Calculated properties

Task: estimate the PET-OMat-S (machine-learned potential) result for La2O4Zn (space group I4/mmm).
Answer: lowest optical phonon frequency at Γ (imaginary shown as negative) 112.5 1/cm